Calculated properties

r2SCAN+rVV10 run on Sb2SeBr (R-3m, no. 166) finished: cell volume per atom = 31 Å3/atom